## gas-phase electron-impact dissociative ionization CHClI + e⁻ → I⁺ + CHCl + 2e⁻
ωB97M-V//ωB97X-D3(BJ) results
remark: not checked against measurements; a ground state's spin is unsure
minimum energy thermochemically required for the reaction at 0 K: 12.57 eV

## vacuum-separated HfO<sub>2</sub> (110) slab containing 3 cation planes and constructed from the cubic structure (space group Fm-3m), uncovered surfaces, symmetry kept fixed
HSE06 on r²SCAN+rVV10 geometries results
remark: not checked against measurements
total energy of the corresponding bulk phase relative to the bulk m-phase (P21/c): 237.2 meV per cation

## methylated a-SiO<sub>2</sub> representing SiOCH, with surface densities of 2.8 nm⁻² for Si-CH<sub>3</sub> and 1.4 nm⁻² for OH, reaction O-H* + Ru(cymene)(chd) → O-Ru(cymene)(chd·H)* (Ru(cymene)(chd) = (1,3-cyclohexadiene)(p-cymene)ruthenium) at a full inhibitor layer of acetic acid (bound by AcOH + OH* → C2H3O2* + H2O; 0.7 per nm²), surface cell area 1.45 nm², p = 10 Pa
transition-state theory on ωB97M-V//r²SCAN+rVV10 results
remark: not checked against measurements; from a constrained structure, not a true saddle; one patch of a glass that a learned potential made; the product can fall back, so it assumes a further step that takes 1 s; the slab may have a lower form; with estimated vibrations
log10 of the net rate per site in s⁻¹ at 150 °C, ignoring competing reactions: -18.5
log10 of the net rate per site in s⁻¹ at 250 °C, ignoring competing reactions: -15.6
log10 of the net rate per site in s⁻¹ at 350 °C, ignoring competing reactions: -14.1

## a parallel bilayer of WSe2 in AbA BcB stacking, at -4% biaxial strain, sites lettered from the bottom, anions in capitals
rev-vdW-DF2 in Quantum ESPRESSO on VASP's geometries results
remark: not checked against measurements
electrostatic potential difference (vacuum above minus vacuum below): -34.7 mV